Task: estimate the PET-OMat-S+D3(BJ) (machine-learned potential) result for lutetium orthotantalate [R-3m, no. 166].
Answer: elastic stiffness constant C44 154.0 GPa, Poisson's ratio (Voigt–Reuss–Hill average) 0.290, vL (polycrystal) 6.100 km s⁻¹, shear sound speed (polycrystalline) 3.318 km s⁻¹ and θD^el 497.5 K